{"formula": "Tl₃HoSb₂Se₆", "sg": "C2/m, No. 12", "xc": "r²SCAN+rVV10", "average partial charge on thallium by Bader partitioning [e]": 0.55, "average partial charge on holmium by Bader partitioning [e]": 1.86, "average partial charge on antimony by Bader partitioning [e]": 1.05, "average partial charge on selenium by Bader partitioning [e]": -0.94}
{"formula": "Rb₁₀O₃Br₄", "sg": "I4/mmm, No. 139", "xc": "r²SCAN+rVV10", "hole effective mass in the ab plane [m₀]": 1.1}
{"formula": "Sr₃InN", "sg": "Pm3̄m, No. 221", "xc": "r²SCAN+rVV10", "interband contribution to ε_2 at 0.5 eV": 23, "interband contribution to ε_2 at 0.75 eV": 11, "interband contribution to ε_2 at 1 eV": 11, "interband contribution to ε_2 at 1.25 eV": 9.1, "interband contribution to ε_2 at 1.5 eV": 5.6, "interband contribution to ε_2 at 2 eV": 5.8}
{"formula": "Zr₈O₃N₂", "sg": "C2/m, No. 12", "xc": "r2SCAN meta-GGA", "C44 [GPa]": 98.3, "C55 [GPa]": 104, "C66 [GPa]": 113, "C15 [GPa]": -3.7, "C25 [GPa]": -18.7, "C35 [GPa]": 13.9}
{"formula": "Fe3S8", "sg": "R-3", "xc": "r2SCAN meta-GGA", "Fe 3d PDOS at E_F (states/eV/Fe atom)": 0.28, "S 3p PDOS at E_F (states/eV/S atom)": 0.046}
{"formula": "La3Ni6Zn2", "sg": "Im-3m", "xc": "r2SCAN meta-GGA", "magnitude of the Ni quadrupole coupling constant [MHz]": 17.4, "highest nuclear quadrupole resonance frequency of nickel [MHz]": 9.52, "principal component of the electric field gradient at the zinc site [×10²¹ V/m²]": 9.42, "Zn quadrupolar asymmetry parameter η_Q": 0.00, "magnitude of the Zn quadrupole coupling constant [MHz]": 27.8, "highest nuclear quadrupole resonance frequency of zinc [MHz]": 8.34}
{"formula": "Mn₆(PO₄)₄·H₂O", "sg": "Cc, No. 9", "xc": "r²SCAN+U", "computed electronic band gap [eV]": 3.62}
{"formula": "Ag2Zn", "sg": "P-62m", "xc": "r2SCAN meta-GGA", "worst-axis resistivity scaling figure of merit ρ_0 × λ [×10⁻¹⁶ Ω m²]": 11.3}